Formula  Space group  Theory  Result
orthorhombic HfZrBi intermetallic  Pnma  r²SCAN  density of states at the Fermi energy 0.57 per eV per atom
rhombohedral Sb4Te3  R-3m  HSE06  calculated band gap in the presence of spin-orbit coupling 0.12 eV